When Cs₂ReCl₆ [Fm3̄m, #225] is calculated with r2SCAN+rVV10, the Re-projected spin moment magnitude from a calculation with spin-orbit coupling is 1.79 Bohr magnetons.

When C₁₄H₁₈N₄O₃ [P1̄, #2] is calculated with r2SCAN+rVV10, the effective mass of holes at 16° to the b-axis is 4.7 m₀ and the effective hole mass 14° away from the [101] direction is 17 m₀.

When Mn₂SnO₄ [Pbam, #55] is calculated with r2SCAN+U shifted to the HSE06 gap, the n_∞ is 2.00, the electronic contribution to the dielectric constant is 4.01, the optical constant n at 589 nm is 2.05, the long-wavelength refractive-index anisotropy is 0.024, the double refraction for 589 nm light is 0.021 and the E_onset (direct absorption, α = 1/μm) is 3.31 eV.

We ran HSE on C₉H₁₄N₄O [P1̄, #2] and found that its computed electronic band gap is 5.04 eV.

When SrLaAgSe₂S [Cmcm, #63] is calculated with r2SCAN+rVV10, the heat of formation is -1.84 eV/atom.

When VO(AsO₄) [Cc, #9] is calculated with r²SCAN, the heat of formation is -1.86 eV/atom.

When Ca2ZnSn [Fm-3m] is calculated with r²SCAN, the computed SOC-corrected band gap is 0.00 eV.

We ran r²SCAN on Ba₃InSn₈ [P3m1, #156] and found that its Ba 5d partial density of states at the Fermi level per eV per Ba atom is 0.24, its In 5s partial density of states at the Fermi level per eV per In atom is 0.055, its In 5p partial density of states at the Fermi level per eV per In atom is 0.39, its Sn 5s partial density of states at the Fermi level per eV per Sn atom is 0.080 and its Sn 5p partial density of states at the Fermi level per eV per Sn atom is 0.24.

We ran r2SCAN+U on CuMg₆ZnO₈ [P4/mmm, #123] and found that its plasma frequency is 1.49 eV, its square root of the mean-square Fermi velocity is 4.42 ×10⁵ m/s, its resistivity–mean free path product (ρλ) is 102 ×10⁻¹⁶ Ω m², its minimum plasma frequency is 0.01 eV, its Drude plasma energy (maximum over directions) is 1.82 eV and its resistivity × MFP along the best axis is 67.7 ×10⁻¹⁶ Ω m².

When LiInSnSe4 [I-4] is calculated with r2SCAN+rVV10, the computed minimum vertical band gap in the presence of SOC is 1.70 eV.

We ran r2SCAN shifted to the HSE06 gap on KLiCdH₄ [P6₃, #173] and found that its ordinary refractive index at 589 nm is 1.77 and its c-axis refractive index at 589 nm is 1.76.

When Cr₂TeSe₂ [Immm, #71] is calculated with r²SCAN, the reflectance (λ = 450 nm) is 42 %, the reflectance (λ = 550 nm) is 36 %, the reflectance (λ = 633 nm) is 36 % and the reflectance (λ = 650 nm) is 38 %.